Relaxed structures from a DFT study of these cases:
- an N dangling bond (backed by two Si) with S in place of the N near the interface of Si3N4 on Si(001)
- an N dangling bond (backed by two Si) near the interface of Si3N4 on Si(001)

They can include metastable forms and reference structures, such as a clean host or a free molecule. Learned potentials proposed many of the starting structures, and made any amorphous part.

A periodic cell (H17N71SSi163), relaxed in r2SCAN:
252
Lattice="11.5491 0 0 0 11.5491 0 0.5542 0.4135 28.1478" pbc="T T T"
N 6.895 3.532 0.015
Si 6.569 8.945 0.045
N 11.425 5.015 0.123
N 6.555 10.632 0.118
H 0.142 5.977 0.297
N 4.069 3.945 0.465
N 4.165 0.214 0.576
Si 9.725 0.451 0.812
Si 9.929 4.57 0.987
Si 9.724 8.466 0.974
Si 2.526 3.451 1.164
Si 5.677 3.803 1.203
Si 2.559 11.511 1.247
Si 2.827 7.718 1.335
Si 5.656 11.411 1.414
Si 5.223 7.828 1.549
Si 9.977 2.373 2.218
Si 2.146 5.655 2.352
Si 9.782 6.395 2.386
Si 5.906 5.805 2.511
Si 9.644 10.2 2.492
Si 6.009 1.918 2.572
Si 2.176 9.63 2.584
Si 2.288 1.797 2.719
Si 5.73 9.674 2.932
Si 8.049 2.159 3.727
Si 0.2 6.053 3.706
Si 0.213 2.148 3.789
Si 7.887 6.051 3.78
Si 0.112 9.877 3.774
Si 3.986 5.767 3.892
Si 7.836 9.845 3.959
Si 4.168 1.924 4.063
Si 3.855 9.729 4.225
Si 0.192 4.106 5.114
Si 7.939 4.076 5.12
Si 0.179 7.922 5.149
Si 0.175 0.222 5.195
Si 7.904 0.268 5.23
Si 7.863 7.885 5.25
Si 4.059 3.923 5.306
Si 3.963 7.695 5.324
Si 4.021 0.116 5.5
Si 9.837 4.056 6.52
Si 9.82 0.177 6.603
Si 2.073 4.028 6.566
Si 6.031 4.029 6.566
Si 2.033 7.843 6.617
Si 5.941 7.836 6.607
Si 9.82 7.856 6.559
Si 2.024 0.2 6.689
Si 6.025 0.181 6.692
Si 9.819 2.148 7.92
Si 9.82 5.946 7.94
Si 5.985 2.144 7.984
Si 2.046 2.15 7.988
Si 2.062 5.928 7.962
Si 5.976 5.928 7.964
Si 2.076 9.765 7.977
Si 5.981 9.752 7.981
Si 9.814 9.766 7.955
Si 7.917 2.147 9.32
Si 4.014 2.153 9.297
Si 7.894 5.946 9.316
Si 11.718 5.929 9.34
Si 4.015 5.954 9.289
Si 7.893 9.736 9.345
Si 4.026 9.773 9.308
Si 11.693 2.148 9.352
Si 11.724 9.743 9.354
Si 4.021 0.183 10.596
Si 7.896 0.181 10.605
Si 11.72 0.173 10.628
Si 4.003 4.068 10.682
Si 7.886 4.064 10.718
Si 11.72 4.059 10.745
Si 4.019 7.844 10.7
Si 7.878 7.816 10.743
Si 11.732 7.815 10.748
Si 5.953 0.221 11.923
Si 2.108 0.202 11.958
Si 5.918 4.083 12.044
Si 9.802 11.668 11.969
Si 2.115 4.078 12.098
Si 9.801 4.069 12.094
Si 2.123 7.829 12.122
Si 5.921 7.827 12.101
Si 9.801 7.781 12.11
Si 5.884 2.124 13.312
Si 9.808 2.056 13.267
Si 2.077 9.853 13.331
Si 5.978 9.868 13.278
Si 2.148 2.1 13.352
Si 9.798 9.755 13.357
Si 2.143 5.929 13.602
Si 5.883 5.911 13.56
Si 9.805 5.916 13.596
Si 7.854 2.017 14.528
Si 11.73 2.022 14.591
Si 4.049 10.018 14.574
Si 7.863 9.734 14.678
Si 11.711 9.777 14.714
Si 4.027 2.19 14.79
Si 7.812 5.844 14.921
Si 11.765 5.923 14.987
Si 4.028 5.924 15.115
Si 7.851 11.716 15.923
Si 4.122 8.217 15.977
Si 11.645 11.725 16.019
Si 4.015 0.278 16.126
Si 7.867 3.74 16.074
Si 11.72 3.789 16.094
Si 7.768 7.863 16.15
Si 11.842 7.976 16.245
Si 3.995 3.803 16.57
H 9.617 9.79 17.12
Si 9.685 0.68 17.28
Si 9.798 3.152 17.275
Si 9.742 8.302 17.302
Si 2.359 8.676 17.397
Si 6.031 11.697 17.387
Si 1.993 11.787 17.399
Si 5.906 8.526 17.473
Si 6.17 3.217 17.639
Si 1.808 3.308 17.731
N 6.075 10.131 18.184
N 2.111 10.245 18.256
N 6.285 1.549 18.45
N 1.63 1.639 18.482
N 2.771 7.424 18.546
H 6.388 6.678 18.832
N 5.652 7.376 18.753
N 9.808 3.995 18.865
N 6.649 4.337 18.938
N 1.336 4.525 18.937
H 11.583 7.179 18.902
H 6.813 10.097 18.899
N 4.016 5.092 19.445
Si 4.176 6.826 19.414
N 11.13 9.896 19.442
Si 9.928 11.163 19.398
Si 1.356 7.328 19.539
Si 9.818 8.723 19.603
Si 8.228 4.068 19.658
Si 11.33 4.244 19.757
Si 1.246 10.147 19.788
Si 0.788 1.366 20.051
N 8.742 10.088 20.11
N 10.673 0.873 20.229
Si 6.428 1.683 20.209
Si 5.374 4.297 20.187
Si 2.464 4.884 20.268
H 10.054 1.656 20.41
N 1.643 8.731 20.539
N 7.833 2.622 20.604
N 5.116 2.7 20.695
N 0.514 2.926 20.657
N 1.745 6.331 20.82
N 1.595 11.531 20.808
H 4.011 10.226 20.87
N 9.288 7.77 20.967
H 6.117 8.669 21.016
N 8.387 5.056 21.069
N 4.152 7.161 21.194
N 10.943 5.058 21.262
N 6.011 0.559 21.5
Si 2.578 7.727 21.532
H 6.501 5.794 21.619
Si 8.337 9.228 21.584
N 5.775 5.091 21.675
Si 9.585 6.159 21.658
N 6.615 9.214 21.718
N 3.074 4.353 21.818
N 4.001 10.39 21.879
Si 8.308 3.596 21.981
Si 11.261 3.469 22.053
Si 4.907 1.79 22.151
Si 4.271 5.686 22.214
Si 2.666 11.464 22.223
Si 5.71 10.571 22.286
N 3.199 1.556 22.351
N 9.786 2.772 22.37
H 11.492 9.033 22.489
Si 2.507 3.061 22.834
H 11.023 11.616 22.806
N 11.275 8.196 23.014
N 2.421 8.123 23.112
N 0.823 2.926 23.216
N 8.915 9.572 23.226
N 9.294 6.467 23.386
N 8.009 3.834 23.692
N 5.456 2.034 23.811
Si 9.793 8.136 23.811
N 2.119 10.845 23.809
N 10.899 11.515 23.813
N 8.224 0.956 23.852
Si 9.103 2.426 23.894
N 4.193 5.932 23.92
Si 1.037 7.621 23.895
S 0.908 5.617 23.959
N 6.06 10.823 23.997
H 4.462 7.917 24.224
Si 9.225 11.094 24.174
Si 2.719 9.271 24.327
Si 6.596 0.88 24.442
N 3.087 3.495 24.371
Si 8.413 5.356 24.459
N 4.338 8.811 24.691
Si 2.822 5.156 24.764
Si 0.81 11.528 24.776
Si 11.982 2.7 24.867
N 7.039 6.303 24.868
Si 5.492 5.637 25.009
N 10.267 2.504 25.067
Si 4.479 2.78 25.069
N 1.432 8.478 25.337
Si 5.586 9.767 25.287
N 1.318 1.455 25.543
N 10.099 8.409 25.543
N 5.236 4.136 25.785
N 8.81 10.841 25.851
N 11.957 3.954 26.015
N 9.145 4.921 25.982
N 6.586 1.006 26.188
Si 10.294 3.715 26.249
N 11.873 10.721 26.154
N 3.941 1.719 26.316
N 6.993 8.838 26.279
Si 11.664 9.045 26.271
Si 6.772 7.073 26.432
Si 8.827 9.229 26.354
N 2.804 5.325 26.492
N 4.756 10.571 26.513
N 5.193 6.517 26.558
Si 5.05 0.623 27.003
Si 2.324 1.703 26.95
H 4.071 10.016 27.007
Si 8.01 11.934 27.033
Si 4.449 5.061 27.069
Si 1.427 4.538 27.2
H 10.088 3.256 27.619
Si 8.613 5.091 27.659
N 7.794 6.58 27.675
Si 12.006 11.076 27.832
N 9.043 1.305 27.918
N 2.115 3.164 27.971
N 11.613 9.242 28.035
N 2.05 11.87 28.004
H 7.789 2.977 28.117
H 8.383 7.312 28.062
H 3 8.317 28.052
N 8.852 9 28.064

A periodic cell (H17N71SSi163), relaxed in HSE06:
252
Lattice="11.5491 0 0 0 11.5491 0 0.5542 0.4135 28.1478" pbc="T T T"
N 6.896 3.534 0.024
Si 6.558 8.939 0.032
N 11.432 4.999 0.139
N 6.538 10.625 0.114
H 0.123 5.971 0.282
N 4.068 3.955 0.466
N 4.156 0.213 0.575
Si 9.712 0.447 0.815
Si 9.928 4.562 0.987
Si 9.716 8.471 0.965
Si 2.529 3.456 1.161
Si 5.673 3.807 1.204
Si 2.552 11.514 1.244
Si 2.83 7.718 1.356
Si 5.644 11.406 1.411
Si 5.223 7.828 1.56
Si 9.969 2.368 2.218
Si 2.145 5.652 2.356
Si 9.782 6.394 2.38
Si 5.905 5.804 2.515
Si 9.641 10.199 2.492
Si 6 1.915 2.568
Si 2.178 9.636 2.591
Si 2.286 1.8 2.718
Si 5.726 9.676 2.935
Si 8.042 2.157 3.725
Si 0.198 6.052 3.705
Si 0.209 2.148 3.787
Si 7.889 6.051 3.78
Si 0.11 9.877 3.775
Si 3.984 5.768 3.893
Si 7.834 9.846 3.96
Si 4.164 1.926 4.064
Si 3.853 9.734 4.231
Si 0.188 4.106 5.113
Si 7.937 4.075 5.119
Si 0.178 7.921 5.147
Si 0.172 0.223 5.194
Si 7.902 0.269 5.23
Si 7.862 7.885 5.249
Si 4.057 3.924 5.307
Si 3.962 7.696 5.322
Si 4.019 0.121 5.504
Si 9.834 4.055 6.52
Si 9.818 0.178 6.604
Si 2.07 4.029 6.565
Si 6.029 4.029 6.565
Si 2.032 7.844 6.616
Si 5.939 7.836 6.606
Si 9.819 7.856 6.558
Si 2.02 0.202 6.69
Si 6.025 0.183 6.693
Si 9.817 2.148 7.92
Si 9.817 5.946 7.94
Si 5.984 2.146 7.985
Si 2.043 2.152 7.988
Si 2.059 5.929 7.962
Si 5.974 5.929 7.963
Si 2.074 9.766 7.976
Si 5.979 9.753 7.98
Si 9.812 9.766 7.954
Si 7.915 2.149 9.321
Si 4.013 2.154 9.296
Si 7.892 5.946 9.316
Si 11.716 5.93 9.339
Si 4.013 5.955 9.287
Si 7.891 9.736 9.344
Si 4.024 9.773 9.307
Si 11.69 2.149 9.352
Si 11.722 9.743 9.354
Si 4.019 0.184 10.595
Si 7.894 0.181 10.604
Si 11.718 0.173 10.627
Si 4.002 4.069 10.681
Si 7.884 4.065 10.718
Si 11.718 4.06 10.744
Si 4.018 7.844 10.7
Si 7.875 7.816 10.743
Si 11.73 7.816 10.748
Si 5.951 0.221 11.922
Si 2.106 0.203 11.956
Si 5.917 4.084 12.044
Si 9.8 11.67 11.968
Si 2.114 4.079 12.096
Si 9.799 4.072 12.094
Si 2.122 7.829 12.122
Si 5.919 7.826 12.102
Si 9.799 7.782 12.111
Si 2.147 2.101 13.35
Si 5.882 2.124 13.312
Si 9.806 2.058 13.266
Si 2.075 9.854 13.329
Si 5.978 9.869 13.277
Si 9.795 9.757 13.356
Si 2.141 5.929 13.601
Si 5.882 5.911 13.561
Si 9.802 5.917 13.596
Si 7.854 2.02 14.527
Si 11.728 2.025 14.589
Si 4.047 10.019 14.571
Si 7.861 9.738 14.681
Si 11.709 9.779 14.711
Si 4.025 2.189 14.787
Si 7.811 5.846 14.923
Si 11.763 5.925 14.986
Si 4.025 5.919 15.114
Si 7.85 11.722 15.923
Si 4.118 8.216 15.971
Si 11.644 11.727 16.014
Si 4.014 0.278 16.125
Si 7.862 3.738 16.077
Si 11.716 3.79 16.094
Si 7.768 7.868 16.151
Si 11.84 7.98 16.242
Si 3.991 3.8 16.568
H 9.622 9.81 17.111
Si 9.689 0.682 17.274
Si 9.795 3.15 17.277
Si 9.744 8.32 17.298
Si 2.355 8.68 17.392
Si 6.03 11.702 17.386
Si 1.991 11.789 17.395
Si 5.899 8.529 17.467
Si 6.166 3.212 17.643
Si 1.804 3.307 17.731
N 6.08 10.132 18.171
N 2.108 10.247 18.247
N 1.628 1.64 18.476
N 6.278 1.551 18.454
N 2.766 7.425 18.537
N 5.638 7.38 18.745
H 6.373 6.685 18.828
N 9.803 3.991 18.864
N 6.643 4.333 18.939
N 1.33 4.521 18.938
H 11.582 7.194 18.881
H 6.816 10.096 18.883
N 4.01 5.092 19.44
Si 4.165 6.826 19.41
N 11.137 9.892 19.433
Si 9.939 11.159 19.389
Si 1.354 7.332 19.528
Si 9.824 8.724 19.604
Si 8.223 4.067 19.658
Si 11.325 4.239 19.756
Si 1.251 10.149 19.78
Si 0.792 1.365 20.043
N 8.757 10.087 20.108
N 10.682 0.87 20.216
Si 6.422 1.695 20.212
Si 5.368 4.299 20.187
Si 2.459 4.888 20.262
H 10.064 1.647 20.418
N 1.645 8.731 20.529
N 7.827 2.63 20.607
N 5.111 2.705 20.701
N 0.511 2.923 20.655
N 1.736 6.333 20.811
N 1.603 11.532 20.799
H 4.006 10.219 20.885
N 9.291 7.774 20.968
H 6.124 8.682 21.018
N 8.385 5.059 21.067
N 4.142 7.158 21.188
N 10.938 5.053 21.261
N 6.009 0.57 21.503
Si 2.568 7.724 21.527
H 6.5 5.792 21.612
Si 8.345 9.235 21.582
N 5.769 5.097 21.668
Si 9.584 6.162 21.66
N 6.623 9.234 21.711
N 3.071 4.357 21.811
N 4.004 10.402 21.887
Si 8.311 3.601 21.98
Si 11.258 3.468 22.05
Si 4.904 1.793 22.155
Si 4.263 5.685 22.206
Si 2.665 11.471 22.22
N 3.196 1.561 22.348
Si 5.713 10.583 22.287
N 9.784 2.769 22.365
H 11.492 9.017 22.484
Si 2.505 3.066 22.828
H 11.012 11.625 22.813
N 11.271 8.185 23.01
N 2.413 8.128 23.106
N 0.823 2.936 23.213
N 8.92 9.578 23.223
N 9.287 6.471 23.387
N 8.018 3.837 23.688
N 5.452 2.03 23.815
Si 9.789 8.14 23.806
N 2.107 10.855 23.801
N 10.89 11.526 23.819
N 8.223 0.961 23.863
Si 9.107 2.429 23.893
S 0.921 5.613 23.95
N 4.191 5.931 23.913
Si 1.034 7.619 23.895
N 6.064 10.823 23.999
H 4.441 7.924 24.236
Si 9.221 11.097 24.179
Si 2.706 9.282 24.315
Si 6.594 0.88 24.447
N 3.084 3.49 24.367
Si 8.414 5.357 24.46
N 4.323 8.825 24.688
Si 2.828 5.15 24.763
Si 0.804 11.539 24.774
Si 11.987 2.713 24.864
N 7.036 6.294 24.873
Si 5.485 5.636 25.006
N 10.274 2.521 25.061
Si 4.473 2.773 25.07
N 1.421 8.491 25.326
Si 5.58 9.77 25.286
N 1.315 1.463 25.543
N 10.093 8.419 25.536
N 5.221 4.137 25.781
N 8.797 10.84 25.853
N 11.958 3.966 26.013
N 9.143 4.925 25.985
N 6.579 1.004 26.19
Si 10.296 3.722 26.249
N 11.869 10.732 26.151
N 3.937 1.713 26.316
N 6.986 8.835 26.279
Si 11.653 9.06 26.26
Si 6.768 7.068 26.431
Si 8.819 9.231 26.352
N 2.802 5.326 26.49
N 5.189 6.514 26.55
N 4.758 10.567 26.518
Si 5.047 0.617 27.005
Si 2.322 1.704 26.951
H 4.059 10.016 26.995
Si 7.999 11.929 27.037
Si 4.443 5.06 27.066
Si 1.43 4.536 27.202
H 10.087 3.245 27.617
Si 8.608 5.093 27.66
N 7.785 6.58 27.68
Si 11.995 11.082 27.829
N 9.028 1.298 27.926
N 2.122 3.166 27.969
N 11.598 9.255 28.023
N 2.037 11.876 28.008
H 7.788 2.98 28.125
H 8.375 7.315 28.057
H 3.002 8.317 28.075
N 8.841 8.997 28.059
